Compound; Symmetry; Method; Remark; Result
NdSeF; P4/nmm, no. 129; HSE06; 4f levels left out; calculated energy band gap 1.74 eV
YCrF7; P21/c, no. 14; r²SCAN+U; -; "opposite-spin valence band edge below the VBM 1.25 eV; energy separation between the spin-up and spin-down conduction band minima 1.51 eV"
Sc8As3Se4; C2/m; r2SCAN; -; enthalpy of formation -1.61 eV/atom
MoIr5Al4; P4/mmm, no. 123; r2SCAN; -; bulk modulus B0 268 GPa
Ra2LuRuO6; Fm-3m; r²SCAN shifted to the HSE06 gap; -; "refractive index n (λ → ∞) 2.32; optical permittivity ε_opt 5.40; index of refraction at 589 nm 2.50; lowest photon energy with direct absorption coefficient α_dir ≥ 1 μm⁻¹ 2.79 eV; calculated energy difference ΔE (absorption onset minus band gap) 0.58 eV; lowest photon energy with direct absorption coefficient α_dir ≥ 10 μm⁻¹ 2.88 eV"
K3Pr2HoSe6; C2/m, no. 12; r²SCAN+rVV10; -; average electron effective mass 0.54 m₀
MoFeB2; Amm2, no. 38; r2SCAN; -; V/N 9.4 Å³ per atom
FeCo3Sb12; R-3, no. 148; r2SCAN; -; total DOS at the Fermi energy calculated with SOC 0.006 per eV per atom